Calculated properties

compound	symmetry	system	method	remark	result
elemental silicon	Fd3̄m, No. 227	substitutional Ta on the Si site at the 90° Shockley partial dislocation, Burgers vector 1/6⟨112⟩, line along ⟨110⟩, glide plane (111), core structure: glide set, with the single-period reconstruction, one defect per 15.4 Å of line	DFT-r2SCAN	this method missed its lab check; the clean core has a lower form, which was corrected for	dislocation binding energy for a Fermi level 0.08 eV above the valence band maximum, positive if attractive 1.67 eV; dislocation binding energy for a Fermi level 0.59 eV above the valence band maximum, positive if attractive 1.82 eV
AlN	P63mc	S on N's site at the threading screw (c-type) dislocation, Burgers vector [0001], line along [0001], lowest core structure found, one defect per 10.0 Å of line	HSE06 on r2SCAN geometries	the same calculation in r2SCAN missed its lab check in Si	dislocation binding energy for a Fermi level 1.8 eV above the valence band maximum, positive if attractive 3.11 eV; dislocation binding energy for a Fermi level 3.94 eV above the valence band maximum, positive if attractive 3.28 eV
carborundum	P6₃mc, No. 186	Si-site Ni impurity at the basal 90° Shockley partial dislocation with C core, 4H polytype, Burgers vector 1/3⟨1-100⟩, line along ⟨11-20⟩, glide plane (0001), core structure: glide set, with the single-period reconstruction, one defect per 12.3 Å of line	HSE06 on r2SCAN geometries	the same calculation in r2SCAN missed its lab check in Si	dislocation binding energy for a Fermi level 0.51 eV above the valence band maximum, positive if attractive 1.57 eV; dislocation binding energy for a Fermi level 2.61 eV above the valence band maximum, positive if attractive 0.72 eV
gallium monoarsenide	F4̄3m, No. 216	Au substituting for Ga at the As core of a 30° Shockley partial, Burgers vector 1/6⟨112⟩, line along ⟨110⟩, glide plane (111), core structure: glide set, with its core atoms paired along the line, one defect per 16.0 Å of line	HSE06 on r2SCAN geometries	the same calculation in r2SCAN missed its lab check in Si; includes the potential of a charged line, which depends on the cell	E_b to the dislocation (q = -1, E_b > 0 attractive) 1.12 eV
indium monophosphide	F4̄3m, No. 216	Ge substituting for In at an undissociated screw dislocation, Burgers vector 1/2⟨110⟩, line along ⟨110⟩, core structure: glide set, reconstructed with a double period, one defect per 16.7 Å of line	DFT-r2SCAN	this method missed its lab check in Si	E_b to the dislocation (q = +1, E_b > 0 attractive) 0.31 eV
germanium	Fd3̄m, No. 227	Ti substituting for Ge at an undissociated screw dislocation, Burgers vector 1/2⟨110⟩, line along ⟨110⟩, core structure: glide set, reconstructed with a double period, one defect per 16.1 Å of line	DFT-r2SCAN	this method missed its lab check in Si; the clean core has a lower form, which was corrected for	E_b to the dislocation (q = 0, E_b > 0 attractive) 1.10 eV; E_b to the dislocation (q = -1, E_b > 0 attractive) 1.33 eV